Within DFT (PBEsol), a neutral Zn vacancy in ScZnRhO4 [Imma] (28-atom cell, from the pure elements) (remark: doubtful) is found to have an E_f of 3.51 eV.

Within r2SCAN+SOC, a neutral Al-site vacancy (V_Al) in Y4AlS3 [Cmmm] (32-atom simulation cell, with respect to the elemental phases) (remark: doubtful: it includes the strain energy of another functional's geometry) is found to have an E_f of 0.72 eV.

Within DFT-LDA, a neutral Se-on-Pt antisite in TaPtSe2Te2 [P-3m1] (24-atom cell, from the pure elements) (remark: doubtful: it includes the strain energy of another functional's geometry) is found to have an E_f of 1.46 eV.

Within r2SCAN meta-GGA, a neutral Sc-site vacancy (V_Sc) in LiScTl2F6 [Fm-3m] (40-atom simulation cell, with respect to the elemental phases) is found to have an E_f of 13.24 eV.

Within SevenNet-0 (machine-learned potential), a neutral Ni antisite on the Sn site (Ni_Sn) (site 2 of 3) in Ni2InSn [Pmm2] (24-atom simulation cell, with respect to the elemental phases) is found to have an E_f of 2.25 eV.

Within SCAN+rVV10, a neutral Hf antisite on the Al site (Hf_Al) in HfFe4Al [F-43m] (24-atom simulation cell, with respect to the elemental phases) (remark: doubtful: it includes the strain energy of another functional's geometry) is found to have an E_f of -0.05 eV.

A neutral P vacancy in SbP [R3m] (32-atom cell, Sb-rich) was studied in HSE06+D3(BJ) (remark: doubtful: it includes the strain energy of another functional's geometry), where its E_f equals 1.85 eV.

Within DFT (PBEsol), a neutral Ca-site vacancy (V_Ca) (next to 6 Sn) in CaGaSn [P6_3/mmc] (36-atom simulation cell, with respect to the elemental phases) is found to have an E_f of 2.27 eV.

A neutral Sc vacancy in YScCu [I4mm] (27-atom cell, from the pure elements) was studied in r2SCAN meta-GGA, where its E_f equals 1.41 eV.

Within PBEsol+D3, a neutral Se-site vacancy (V_Se) (site 2 of 2) in HgZn7S6Se2 [P3m1] (48-atom simulation cell, with respect to the elemental phases) (remark: doubtful: it includes the strain energy of another functional's geometry) is found to have an E_f of 4.32 eV.

Within r2SCAN+D3(BJ), a neutral Ti vacancy (6-fold site) in Ti3C2As [P63/mmc] (48-atom cell, from the pure elements) (remark: doubtful: it includes the strain energy of another functional's geometry) is found to have an E_f of 7.53 eV.

A neutral Al antisite on the Ga site (Al_Ga) (next to 4 As) in Ga2Al3PAs4 [Imm2] (30-atom simulation cell, with respect to the elemental phases) was studied in OFR2 (remark: doubtful: it includes the strain energy of another functional's geometry), where its E_f equals -0.32 eV.

Within HSE06 hybrid DFT, a neutral Rh vacancy (13-fold site) in LaRh6In5 [Cmmm] (36-atom cell, from the pure elements) (remark: doubtful: it includes the strain energy of another functional's geometry) is found to have an E_f of 1.07 eV.

A neutral Cu-site vacancy (V_Cu) in Ti6MoCu [I4/mmm] (32-atom simulation cell, with respect to the elemental phases) was studied in DFT (PBEsol), where its E_f equals 1.73 eV.

Within DFT (PBEsol), a neutral Cu interstitial (Cu_i) in InGa5P6 [P-4m2] (24-atom simulation cell, with respect to the elemental phases) is found to have an E_f of 1.89 eV.

A neutral Mn antisite on the As site (Mn_As) (site 2 of 2) in MnHfAs2O8 [I-4m2] (36-atom simulation cell, with respect to the elemental phases) was studied in r2SCAN meta-GGA (remark: not the ground state), where its E_f equals -0.49 eV.

A neutral H interstitial (H_i) in pyrite-type palladium pernitride [Pa-3] (48-atom supercell, Pd-rich conditions) was studied in DFT (PBEsol), where its E_f equals 1.35 eV.

A neutral O interstitial (O_i) in Y4Si3 [I-43d] (28-atom supercell, Si-rich conditions) was studied in HSE06 hybrid DFT (remark: doubtful: it includes the strain energy of another functional's geometry), where its E_f equals -3.56 eV.

A neutral Rh-site vacancy (V_Rh) in CaMg8Rh4 [C2/m] (26-atom simulation cell, with respect to the elemental phases) was studied in DFT (PBEsol), where its E_f equals 1.83 eV.

A neutral Sb-on-Bi antisite in PtBiSb [P213] (24-atom cell, from the pure elements) was studied in r2SCAN+D3(BJ)-ATM+SOC (remark: doubtful: it includes the strain energy of another functional's geometry), where its E_f equals -0.40 eV.

A neutral Cu-site vacancy (V_Cu) (site 1 of 3) in AuCu5 [Cmmm] (36-atom supercell, Au-rich conditions) was studied in r2SCAN+SOC (remark: doubtful: it includes the strain energy of another functional's geometry), where its E_f equals 0.72 eV.

Within DFT (PBEsol), a neutral La-site vacancy (V_La) (site 3 of 3) in La3Ti4O12 [Amm2] (38-atom simulation cell, with respect to the elemental phases) is found to have an E_f of 6.44 eV.

Within r2SCAN+SOC, a neutral Si-site vacancy (V_Si) (site 8 of 8) in Si2CGe [Cm] (48-atom simulation cell, with respect to the elemental phases) (remark: doubtful: it includes the strain energy of another functional's geometry) is found to have an E_f of 0.08 eV.

Within DFT (PBEsol), a neutral As-site vacancy (V_As) (site 3 of 4) in In2AlAs2Sb [P1] (24-atom simulation cell, with respect to the elemental phases) is found to have an E_f of 1.95 eV.